Simulation summary

We ran HSE06 hybrid DFT on AgCu3Br4 (space group #215) and found that its energy of mixing from CuBr and AgBr in the F-43m structure is 8.503 meV/atom.